Mg2FeIr2 (P4/nmm) by r²SCAN → formation energy -0.27 eV per atom